1. Mg2AsI(11-20) slab (No. 160), film 11.0 angstroms in thickness: PBE (remark: doubtful: it includes the strain energy of another functional's geometry) surface energy 0.3 J m-2
2. niobium tungsten selenide (NbWSe4) (No. 187), neutral vacancy on the Nb sublattice (V_Nb), 24-atom simulation cell: PBE electronic density of states near the Fermi level (within about 0.4 eV) 0.279 states/eV per atom
3. ordered W0.5Mo0.5Se2 (No. 8), two-dimensional structure, layer count 2: r2SCAN+D3(BJ) mean nearest-neighbour distance 2.527 Å, vertical distance between the top and bottom atoms 9.876 Å, avg. interlayer spacing 6.551 Å
4. wurtzite GeC(10-10) slab (No. 186), H-capped slab of thickness 14.0 Å: LDA E_vac − E_VBM 4.4 eV